Computed values

cerium nickel silicide CeNi2Si2 (I4/mmm); r2SCAN; second-order elastic constant C11: 237 GPa; second-order elastic constant C12: 68.9 GPa; second-order elastic constant C13: 100 GPa; second-order elastic constant C33: 227 GPa; second-order elastic constant C44: 78.8 GPa; second-order elastic constant C66: 62.0 GPa
strontium tungsten oxide Sr5W3O14 (Cc); r2SCAN; calculated density: 6.39 g cm⁻³
SrVSbO6 (P-31c); r2SCAN; elastic shear modulus: 43.6 GPa; E-modulus: 115 GPa; ν: 0.32; calculated density: 4.80 g cm⁻³; bulk modulus: 92.7 GPa; A^U: 1.7
RbUO3I (P21/m); r2SCAN+rVV10; ΔE(VB1–VB2): 0.00 eV
MgIrCu intermetallic (Imma); r2SCAN; ⟨q_Bader⟩(Mg): 1.62 e; ⟨q_Bader⟩(Ir): -1.47 e; ⟨q_Bader⟩(Cu): -0.15 e
Y2Cu2In intermetallic (P4/mbm); r2SCAN; reflectance at a wavelength of 450 nm: 46 %; reflectance at a wavelength of 550 nm: 43 %; reflectance at a wavelength of 633 nm: 54 %; reflectance at a wavelength of 650 nm: 55 %
copper indium oxide CuInO2 (I-42d); HSE06; theoretical bandgap energy: 0.00 eV
Y6Rh2Al intermetallic (Immm); r2SCAN; color coordinate L*: 79; a* (CIELAB colour): -4; CIELAB b*: 3; colour coordinate C* (CIELAB): 5
Cr2SnTeO8 (Cmmm); r2SCAN+U; hole mass along the a-axis: 7.9 m_e; m*h,∥c: 10 m_e; b-axis hole mass mh,b: 18 m_e
Nb2P4O15 (P-1); r2SCAN; electron effective mass: 7.30 m_e
KEu(NH2)3 (P21/c); r2SCAN; volume per atom: 12.1 Å³/atom
ullmannite-type BiIrS; r2SCAN; theoretical minimum direct band gap with spin-orbit coupling: 1.14 eV